Calculated properties

HSE06 run on PuS in Fm-3m, Se substituting for S, 1 in 16 finished: total spin moment ms of the cell = 88.69 μB, highest spin moment of any atom = 4.997 μB
r2SCAN run on MgVO3 in Cmcm, N substituting for O (2-fold site), 1 in 24 finished: total spin moment ms of the cell = 7 μB, highest spin moment of any atom = 0.790 μB
LDA run on InAl5As6 in C2, neutral missing As atom (next to 4 Al), 48 atoms per supercell finished: total spin moment ms of the cell = 0.934 μB, highest spin moment of any atom = 0.045 μB
r2SCAN+D3(BJ)-ATM run on CaB4O7 in Pmn21, Sb substituting for Ca, 1 in 4 finished: total spin moment ms of the cell = 1 μB, highest spin moment of any atom = 0.269 μB